Calculated properties

Q: What does MS2 give for Ga2AlBAs4 (Pm) (+1.5% uniaxial strain along [100], other dimensions held)?
A: The mean electron mass is 0.20 m_e.

Task: estimate the TPSS result for Li2TaAsO6 (R3).
Answer: mean electron mass 0.71 m_e